Computed values

r2SCAN ΔSCF on r2SCAN+rVV10 geometries gives a C atom (in a molecule with no bond to the surface; bonded to 2 H and 2 C; 0.4 Å below the adsorbate-free surface's top heavy atom) of intact adsorbed BuSH on a-SiO₂ with OH coverage of 4.1 nm⁻² (coverage = 0.69/nm2) (remark: not checked against measurements; one small patch, and a learned potential made the glass; the surface is metastable, as it has a lower form) a core-level C 1s binding-energy shift (relative to C bonded to 2 H and 2 C in gaseous BuSH, 1.52 and 1.53 Å from its heavy neighbours) of -0.29 eV, an initial-state part of the C 1s shift (relative to C bonded to 2 H and 2 C in gaseous BuSH, 1.52 and 1.53 Å from its heavy neighbours) of 0.47 eV and a final-state (screening) part of the C 1s shift (relative to C bonded to 2 H and 2 C in gaseous BuSH, 1.52 and 1.53 Å from its heavy neighbours) of -0.76 eV.